Calculated properties

Task: estimate the SCAN result for Mn6ZnGaC2 (space group P4/mmm, no. 123).
Answer: DOS near EF (about ±0.2 eV) 0.618 states/eV per atom, spin polarization around the Fermi energy -15.59 % and largest local magnetic moment (spin contribution) 3.038 μ_B